{"formula": "Ni5RhZn4", "sg": "P4/mmm, No. 123", "xc": "r²SCAN", "NN Ni–Zn separation [angstrom]": 2.49, "NN Ni–Rh separation [angstrom]": 2.57}
{"formula": "MnSbSe2Cl", "sg": "C2/m, No. 12", "xc": "r2SCAN+rVV10", "NN Mn–Cl separation [angstrom]": 2.56, "NN Mn–Se separation [angstrom]": 2.61, "NN Sb–Se separation [angstrom]": 2.62}
{"formula": "KRa4F10", "sg": "I4/m, No. 87", "xc": "r²SCAN", "NN Ra–F separation [angstrom]": 2.72, "NN K–F separation [angstrom]": 2.81}
{"formula": "Cu3Ti8S16", "sg": "C2/m, No. 12", "xc": "r²SCAN", "NN Cu–S separation [angstrom]": 2.40, "NN Ti–S separation [angstrom]": 2.41}
{"formula": "TiPd2Pt", "sg": "Amm2", "xc": "r²SCAN", "NN Ti–Pd separation [angstrom]": 2.74, "NN Ti–Pt separation [angstrom]": 2.74, "d_NN(Pd–Pd) [angstrom]": 2.75}
{"formula": "BaCaZn2", "sg": "P4/mmm", "xc": "r²SCAN", "d_NN(Zn–Zn) [angstrom]": 3.00, "NN Ca–Zn separation [angstrom]": 3.14, "NN Ba–Zn separation [angstrom]": 3.59}
{"formula": "La6Ag5Sn", "sg": "Immm, No. 71", "xc": "r²SCAN", "NN La–Ag separation [angstrom]": 3.28, "NN La–Sn separation [angstrom]": 3.35}
{"formula": "C4H6CoO6", "sg": "P21/c, No. 14", "xc": "r2SCAN+U+rVV10", "NN H–O separation [angstrom]": 0.99, "NN H–C separation [angstrom]": 1.09, "NN C–O separation [angstrom]": 1.26, "NN Co–O separation [angstrom]": 2.03}